Calculated properties

Task: estimate the r2SCAN+rVV10 result for a single Cu adatom on the Mo(110) surface whose outermost layer is one-quarter Mg (remark: the added element's arrangement is assumed).
Answer: shortest interatomic distance to Mo at the equilibrium adsorption site (lowest in energy) 2.55 Å, height h at the preferred adsorption site, above the top atom of the clean surface 1.19 Å, Bader charge at the preferred adsorption site -0.51 e and magnitude of the adatom's Hirshfeld magnetic moment (spin only) at the lowest-energy site 0.00 Bohr magnetons